{"formula": "ZnSnO2", "sg": "P4mm", "case": "on the lattice of CdSnO2", "xc": "LDA", "calculated band gap [eV]": 1.39}